DFT results

| Crystal | Case | Method | Iridium–chlorine distance (centre to ligand) [Å] | Ir-N internuclear distance [Å] | θ(Cl–Ir–Cl) [°] | θ(Cl–Ir–N) [°] |
|---|---|---|---|---|---|---|
| gaseous IrCl2(NH2)⁺ | doublet, cation of: amidodichloroiridium | ωB97X-D3(BJ) | 2.123 | 1.787 | 132 | 114 |